{"formula": "ordered Hf0.5Zr0.5GeO4", "sg": "I-4", "case": "+3% (100) biaxial strain", "xc": "MACE-MPA-0 (machine-learned potential)", "energy difference ΔE with respect to the unstrained lattice [meV/atom]": 20.09, "direction-averaged in-plane stress σip (positive for tension) [GPa]": 9.526}